Simulation summary

formula & symmetry & system & functional & remark & work function [eV] & measured \\
\hline
Zr$_{3}$RhPd$_{2}$Al$_{3}$ & P$\bar{6}$2m, No. 189 & (10$\bar{1}$0) surface, thickness t = 18.5 Å & HSE & - & 3.68 & - \\
Au$_{6}$In$_{3}$Sb$_{2}$ & P2$_{1}$/c, No. 14 & (0 0 1) surface, thickness t = 9.8 Å & rev-vdW-DF2 & doubtful: the cells may differ in a second way, such as a distortion that only some of them made, so their differences needn't come from the stated change & 4.60 & - \\
VPtB & Cmcm, No. 63 & (0 0 1) surface, thickness t = 5.8 Å & r²SCAN & - & 4.32 & - \\
Sc3Ru3BP2 & P-62m & (10-10) surface, 22.6 Å film & HSE12s & - & 3.57 & - \\
ZrTiAs$_{2}$ & R3m, No. 160 & (11$\bar{2}$0) surface, thickness t = 7.3 Å & BLYP & - & 3.63 & - \\
LiCu2Si & Fm-3m & (110) surface, 8.0 Å film & GGA-PBEsol & - & 4.06 & - \\
ZrTiMo$_{2}$C$_{4}$ & C2/m, No. 12 & (0 1 0) surface, thickness t = 6.2 Å & HSE & - & 3.75 & - \\
Cu & R-3m & (10-11) surface, 10.8 Å film & HSEsol & - & 4.65 & Cu (fcc, Fm-3m): work function 4.65 eV (polycrystal, photoelectric) \\